First-principles data

When the (C$_{\mathrm{N}}$ + Mg$_{\mathrm{B}}$) complex in hexagonal BN (at the measured lattice, charge +1, spin 1/2, about Cs symmetry, nucleus: B with 3 N at 1.44 to 1.45 Å, 1.44 Å from the atom with the most spin, mean of 2 alike) is calculated with hybrid DFT (HSE06), the ¹¹B quadrupolar coupling constant C$_{Q}$ is 3.68 MHz, the nuclear quadrupole coupling asymmetry η is 0.10, the Voronoi atomic spin population ρ is 0.005 electrons and the site-projected net spin of s character (PAW sphere) is -0.002 electrons.